Ni3Sb (space group Pmmn), with the a axis shorter than b; RPBE + Boltzmann transport (remark: the same calculation in r2SCAN missed its lab check); electrical resistivity due to phonon scattering at 673 K, current along a: 25.6 micro-ohm cm; phonon-limited electrical resistivity along b at 673 K: 46.1 micro-ohm cm; ρ_c(673 K), phonon-limited: 34.7 micro-ohm cm; direction-averaged phonon-limited resistivity at 673 K: 33.5 micro-ohm cm
methylated amorphous SiO₂ as a model for SiOCH, with 2.8 Si–CH₃ nm⁻² and 1.4 OH nm⁻², reaction O-[C4H12NSi]* + Ru(acac)3 → O-Ru(acac)2* + [C4H12NSi]acac (Ru(acac)3 = tris(acetylacetonato)ruthenium) at a full inhibitor layer of bis(dimethylamino)dimethylsilane (bound by SiMe2(NMe2)2 + H* → SiC4H12N* + C2H7N; 0.7 per nm²), 1.45 nm² surface unit cell, gas-phase pressure of 10 Pa; transition-state theory on rev-vdW-DF2//r²SCAN+rVV10 (remark: not checked against measurements; a higher saddle may lie on the way; crowded by its periodic images; one patch of a glass that a learned potential made; the slab may have a lower form; with estimated vibrations); log10 of the forward rate constant from the adsorbed state (s⁻¹) at 250 °C: -25.3
AlH(CH₃)I···Al(CH₃)I₂ product complex formed by gas-phase ligand exchange between AlH(CH₃)₂ and AlI₃, S = 0; ωB97X-D3(BJ); entropy minus the summed entropies of the isolated reactants, all at 1 bar and 298 K: -170.1 J/(mol K); aluminum–aluminum distance for the additional bond joining the two reactants: 2.84 Å; MBO(Al–Al) for the extra bond between the two reactants: 0.20; Al–I distance for the extra bond between the two reactants: 2.62 Å; order of the additional aluminum-iodine bond between the two reacting species from Mayer analysis: 0.68; H–Al distance for the extra bond between the two reactants: 1.70 Å
silicon (100)-(2×1) with a single hydrogen on each dimer atom, etch step (*Si)2(*SiH)SiCl + Cl2(g) → (*Si)2SiCl2 + *SiHCl (Cl2 breaking the Si-Si dimer bond), simulation cell with a 1.18 nm² cross-section parallel to the surface; rev-vdW-DF2//r²SCAN+rVV10 (remark: not checked against measurements); reactant adsorption energy before reaction (negative means binding): -0.29 eV; energy of the product relative to the separated reactants: -3.13 eV
gaseous LaHEt2, name: diethylhydridolanthanum; CCSD(T)//ωB97X-D3(BJ) (remark: not checked against measurements); vertical ionisation energy (VIE): 7.85 eV; IP_ad (cation rearranges during geometry optimization): 6.91 eV; EA (vertical): 0.18 eV; EA_ad: 0.49 eV; negative-ion vertical detachment energy: 0.65 eV
ZnO, Cu dopant on a Zn site neighboring H in an interstitial position, charge 0, atom: O with 3 Zn at 1.94 Å and 1 Cu at 2.28 Å, 2.3 Å from the defect; HSE06 ΔSCF on r²SCAN geometries (remark: such values missed their lab check); O 1s BE shift vs. pristine crystal: -0.65 eV
c-CH₂CH₂CH₂CH₂CHCH/Ru(101̄5); r²SCAN+rVV10//rev-vdW-DF2 (remark: the same calculation in rev-vdW-DF2 missed its lab check); E_ads (negative if bound): -2.20 eV; formation energy referenced to gas-phase CH₄ and H₂: 3.72 eV
gas-phase ion-pair formation e⁻ + NEtMe → C2H5⁻ + NMe⁺ (rearranged) + e⁻, parent molecule: ethylmethylaminyl radical; CCSD(T)//ωB97X-D3(BJ) (remark: not checked against measurements); E_th (thermochemical, 0 K): 10.90 eV
reaction MoCl₄* + Al* → MoCl₃* + AlCl* on the Mo(321) surface; harmonic transition-state theory on rev-vdW-DF2 (remark: this method missed its lab check on barriers; the barrier may be too low, as DFT didn't follow the whole path; a reactant or product has no intact minimum); log10 of the forward rate constant in s⁻¹ at 200 °C, per site at unit coverages: 5.2; log10 of the forward rate constant in s⁻¹ at 300 °C, per site at unit coverages: 6.6; log10 of the forward rate constant in s⁻¹ at 400 °C, per site at unit coverages: 7.5
the gas-phase reaction GaEt3(NH3) → GaEt3 + NH3; r²SCAN-D4//PBE0-D3(BJ) (remark: this method missed its lab check); bond dissociation enthalpy (BDE) at 298 K: 68.9 kJ mol⁻¹
gaseous AlCl(OEt), name: chloro(ethoxo)aluminium; binary-encounter-Bethe (BEB) theory on Hartree-Fock orbitals with an ωB97M-V threshold (remark: not checked against measurements); peak total electron-impact ionisation cross-section: 12.6 Å²; position of the maximum in the electron ionisation cross-section: 73 eV
dissociative ionization of gaseous Zn(NH₂) by electron impact yielding Zn⁺ + NH₂ + 2 e⁻; ωB97M-V//ωB97X-D3(BJ) (remark: not checked against measurements); E_th (thermochemical, 0 K): 10.44 eV
N on O's site in amorphous In-Ga-Zn oxide (In:Ga:Zn = 3:2:1), mean over 3 sites with 2 In + 1 Ga + 1 Zn around the replaced O; HSE06 (remark: a learned potential made the glass; not checked against measurements, and a related check on crystals missed); reaction energy for filling the oxygen vacancy with ½N₂ (charge state 0 → -1, Fermi level at the CBM, negative if favorable): -0.23 eV
InGaZnO₄ (amorphous, low density, 4.75 g/cm³), Ga atom (neighbours O at 1.83, 1.89 and 1.90 Å; H at 1.55 Å; nearest metal Zn at 3.06 Å; 1.55 Å from the defect) at interstitial H (charge -1; as H on metal; nearest metals Ga at 1.6 Å, In at 2.9 Å, Zn at 2.9 Å, In at 3.1 Å and Zn at 3.1 Å); LAK on r²SCAN geometries (remark: such values missed their lab check; a learned potential made the glass; the structure isn't a minimum in HSE06; usually not the lowest form at this charge; includes a lasting rearrangement of the glass); ⁷¹Ga NMR quadrupolar coupling parameter C_Q: -25.6 MHz; asymmetry parameter of the nuclear quadrupole interaction: 0.36
thermal ALD of Ni2Si on Ni-terminated δ-Ni2Si(100) (axes b < a < c) from Ni(EtCp)2, then SiH3Cl, doses: 10 Pa for 2 s then 100 Pa for 10 s, with 5 s purges; a mean-field microkinetic model on rev-vdW-DF2 (worse than guessing on published processes) (remark: this model missed its lab check; growth from the precursor alone may be false; the model has no sink for the precursor's carbon, so any that stays limits growth; some by-products' volatility is assumed; saturation is unsure, as dense layers rebuild the surface; no growth of Ni2Si, with solid C favoured; that may be false, as this functional puts deposition too far uphill); net GPC (Ni, 100 °C): 0.00 atoms/nm²; net GPC (Si, 100 °C): 0.00 atoms/nm²
one antimony atom on a free-standing graphene sheet with a double-vacancy defect, at the saddle point for penetration through the sheet; r²SCAN+rVV10; perpendicular distance from the mid-plane of the sheet: 0.00 Å; Q_B(Sb): 1.69 e; local magnetic moment on the Sb atom from Hirshfeld partitioning: 0.00 μB; spin moment of the whole cell (N↑ − N↓): 0 μB; d_min(Sb–C): 2.03 Å; energy penalty for distorting the sheet: 3.58 eV
hydrogenated amorphous silicon, with 10% H (modelled as H12Si108), reaction Si-Si + H2 → Si-H + H-Si of one molecule with one Si-Si bond, at one 2.43 Å bond picked for a low product, with the attacked Si bonded to 4 Si, and the leaving Si to 4 Si at angles of 62°, 91° and 119° to the bond, with the molecule beside it, before it reacts; r²SCAN+rVV10 (remark: a learned potential made the glass); Bader atomic charge Q of the attacked silicon centre: -0.09 e; Bader charge on the leaving Si atom: -0.06 e; Bader charge on the attacking H atom of the molecule: -0.07 e; AIM charge on the hydrogen atom being transferred: -0.01 e
one Na atom on free-standing monolayer h-BN with a single B vacancy; RPBE on r²SCAN+rVV10 geometries (remark: the same calculation in r2SCAN+rVV10 missed its lab check); E_bind at the most favourable binding site, free-atom reference, positive when bound: 3.78 eV; energy of the transition state for crossing the sheet, with the free atom as zero: -0.84 eV; relative energy of the deepest site (zero: adatom on pristine sheet): -3.81 eV; E_TS for penetration vs. adatom on the pristine sheet: -0.86 eV
gas-phase reaction ReO3I → ReO3 + I; PBE0-D3(BJ); bond dissociation enthalpy (BDE) at 298 K: 282.5 kJ mol⁻¹; ΔS_rxn at 298 K and 1 bar: 138 J/(mol K)
rutile TiO₂ codoped with 1 Mg_Ti and 2 Sb_Ti per 8 f.u., single-domain Imm2 phase, lowest-energy configuration sampled, clamped at its stress-free lattice, 0 K, parent rutile axes ordered a ≤ b; PBEsol (remark: the same calculation in r2SCAN+rVV10 missed its lab check; a very soft mode makes the permittivity uncertain along one axis; functionals disagree over twofold along one direction; the cell is polar, so this may be a frozen ferroelectric's response; its symmetry isn't settled; undoped rutile TiO2 comes out much too soft); lower bound on the mean static permittivity: 290; lower bound on the static permittivity along a: 420; lower bound on the static permittivity along b: 420; static dielectric constant along c: 34.3
β-Si₃N₄(0001) terminated with 6.0 NH₂ and 6.0 NH per nm², at an adsorbed HCl coverage of 4.0 per nm², simulation cell with a 1.50 nm² cross-section parallel to the surface; r²SCAN+rVV10; mean Bader charge (added Cl held by hydrogen bonds alone): -0.75 e
SiO₂ on Si(110), Si dangling bond (backed by three Si, a centre of the Pb family) with added F near the interface, in the silicon, 0.8 Å away from interface 2; HSE06 (remark: one site in one model; the site was built around H, so may be tight; a lower structure may be missing; not checked against measurements); passivation reaction energy referenced to molecular F₂ (E_F at Si mid-gap, negative = exothermic): -4.57 eV; E(products) − E(reactants) for passivation by HF yielding 1/2 H₂, with ε_F at silicon midgap: -1.66 eV
uncovered Pt(111) substrate, one impact of a neutral 6.8 eV Xe atom, 30° off-normal incidence, aimed along a line 1.00 Å from one top-layer Pt atom and 1.90 Å from another, substrate temperature 0 K, at the instant of maximum force on the projectile; RPBE on r²SCAN geometries (remark: not checked against measurements; one trajectory, not a mean); PE vs. resting slab + distant projectile: 4.74 eV
amorphous In-Ga-Zn oxide (In:Ga:Zn = 3:1:2), O atom (bonded to 4 In at 2.07 to 2.54 Å), defect-free, quenched sample 2; r²SCAN with semicore states (remark: such values missed their lab check; a learned potential made the glass); C_Q(¹⁷O): 3.17 MHz
gas-phase dissociative ionization e⁻ + SiCl3(NHMe) → SiCl3 + NHMe⁺ (rearranged) + 2 e⁻; r²SCAN-D4//ωB97X-D3(BJ) (remark: not checked against measurements); E_th (thermochemical, 0 K): 10.27 eV
m-Hf₀.₅Zr₀.₅O₂ (1̄01) slab in vacuum (P21/c, 8 cation layers), Hf and Zr ordered on alternate planes, bare slab biaxially strained by -1.5%; r²SCAN+rVV10 (remark: not checked against measurements); ⟨M–O⟩ bond length of 2-coordinated surface O atoms: 2.02 Å; Bader partial charge averaged over surface oxygen atoms bridging 2 cations: -1.25 e; ⟨M–O⟩ bond length of 3-coordinated surface O atoms: 2.10 Å; Bader partial charge averaged over surface oxygen atoms bridging 3 cations: -1.31 e
[Te(C₆H₅O₇)(OH)₄]⁻(aq), octahedral, singlet, ligand bound by 1 alcohol O and 1 carboxyl O, protonated at carboxyl O; ligand, in any protonation state: citrate; B3LYP-D4/C-PCM with no outer waters; bond length from Te to the ligand's alcohol O: 1.972 Å; distance from the Te center to the coordinated carboxyl oxygen: 2.047 Å; shortest tellurium–hydroxide bond length: 1.937 Å; d_max(Te–OH): 1.974 Å
aqueous-phase oxidative attack of H₂SO₅ on the Ge–Ge bond of a GeH₂(GeH₃)-GeH₃ cluster representing germanium, 3 extra explicit H2O, preassociated etchant at 1 mol/L, concerted oxidation; PBE0-D3(BJ)/SMD//B3LYP-D4 (remark: this method missed its lab check); ΔG of the reactant complex vs. separated reactants (25 °C): 27.5 kJ mol⁻¹; Gibbs energy of the transition state relative to the separated reactants (2 Ge-O bonds form, Ge-Ge breaks and O-O breaks, 25 °C): 118.2 kJ/mol; ΔG of the product complex vs. separated reactants (25 °C): -341.4 kJ mol⁻¹
bare (110) face of tungsten, reaction Hf(NEtMe)4 → Hf(NEtMe)3* + NEtMe* (Hf(NEtMe)4 = tetrakis(ethylmethylamido)hafnium) at a full inhibitor layer of trimethoxy(propyl)silane (bound by Si(nPr)(OMe)3 → SiC5H13O2* + CH2O* + ½ H2; 2.0 per nm²), 1.48 nm² surface unit cell, gas-phase pressure of 10 Pa; transition-state theory on optB88-vdW//r²SCAN+rVV10 (remark: not checked against measurements; from a constrained structure, not a true saddle; the final products' energy is unknown; the inhibitors move aside, over an unknown barrier; with estimated vibrations); log10 of the net turnover frequency in s⁻¹ at 150 °C, neglecting competing reactions: -42.1; log10 of the net turnover frequency in s⁻¹ at 250 °C, neglecting competing reactions: -35.4; log10 of the net turnover frequency in s⁻¹ at 350 °C, neglecting competing reactions: -30.8
wurtzite ZnO with Mg on 66.7% of the cation sites, (0001) film at 0% biaxial strain, one quasi-random Mg32Zn16O48 cell, uniform polarization reversal through the layered hexagonal structure; PBEsol; c-axis spontaneous polarization, half the polarization change on switching: 78.2 μC/cm2
N at the coincidence interface of Mo(110) with N-terminated WC-type TaN(0001), one solute atom per 1.05 nm², matched at 15:14 surface cells, rotated by 0.4°, TaN strained by 1.4% and -0.7%; r2SCAN (remark: this method missed its lab check; an idealized interface, with no sites tried inside the TaN; the fracture surfaces are metastable); Rice-Wang embrittlement energy per solute atom, signed negative for embrittlers and positive for cohesion enhancers, solute ending up on the Mo fracture surface: -0.48 eV; change in ideal work of separation per area, solute remaining on the Mo surface: -0.07 J/m2
NiSi (space group Pnma), Al migration by the vacancy mechanism, on Si's site, paired with a vacancy of Si, axes b < a < c; RPBE on r²SCAN geometries (remark: the same calculation in r2SCAN missed its lab check; an upper bound); extrinsic diffusion activation energy (fixed vacancy concentration): 1.39 eV